Calculated properties

GaAlSb2 (space group R3m), vanadium replacing Ga / r2SCAN+rVV10 with HSE06 band edges / full width at half maximum of the emission band at room temperature for hole capture at charge -1 0.18 eV
Ga2Se5 (space group C2/m), (001) slab, terminated by half a layer of Se, with Se and GaSe beneath / r2SCAN+rVV10 / shift of the outer Se atoms toward the vacuum, relative to the slab midplane -0.19 Å
Sr3BN3 (space group P4/mmm), Si replacing B, in the growth that favours it most / r2SCAN with HSE06 band edges / charge-state -1 formation energy (EF at the VB maximum) 2.90 eV / charge-state -2 formation energy (EF at the VB maximum) 4.50 eV
MgP2O6 (space group C2/c), Cl replacing O, site 8f at 0.03 0.38 0.4 / r2SCAN with HSE06 band edges / zero-phonon line energy E_ZPL for capture of a hole by the defect with charge -1 4.92 eV / dFC (hole capture, initial charge state -1) 2.05 eV / mean phonon energy ħω for hole capture at q = -1 63 meV / classical hole capture barrier (q = -1) 1.01 eV / Eem (radiative h⁺ capture, initial charge -1) 2.88 eV / full width at half maximum of the emission band at room temperature for hole capture at charge -1 0.92 eV